Computed values

Formula, Symmetry, Case, Theory, Remark, Result, observed
rhombohedral Hg₂Zn₃SSe₄, R3m, -, PET-OMat-S (machine-learned potential), -, "C44 19.12 GPa; Poisson's ratio (Voigt–Reuss–Hill average) 0.316; speed of sound (longitudinal, polycrystalline) 3.581 km/s; transverse sound velocity v_t of the polycrystalline aggregate 1.857 km/s; elastic Debye temperature θ_D 209.9 K", -
tetragonal Ti₂V₂Ir, I4/mmm, -, GAM, -, formation energy per atom -0.37 eV atom⁻¹, -
AuBiS2, R-3m, -1.5% biaxial strain in the (0001) plane, GW (G0W0 from HSE06), -, computed bandgap 1.55 eV, -
rhombohedral FrYSe₂, R-3m, -, r2SCAN, -, atomic volume 33.5 Å³ per atom, -
Sn2AsI, R-3m, -, r²SCAN+rVV10+SOC, -, density of states N(E) averaged over approximately E_F ± 0.2 eV 0.101 states/eV per atom, -
Mg3RhAl3Si2, P-62m, -, PBEsol, -, atomic volume 16.9 Å³ per atom, -
Zr5Co, P4/mmm, +4.5% shear strain between [100] and [001], HSEsol, -, computed bandgap 0.00 eV, -
orthorhombic CoPt, Pmma, -, r2SCAN, not the ground state, formation energy per atom -0.12 eV atom⁻¹, CoPt (P4/mmm): formation enthalpy -26.8 kJ/mol (ordered)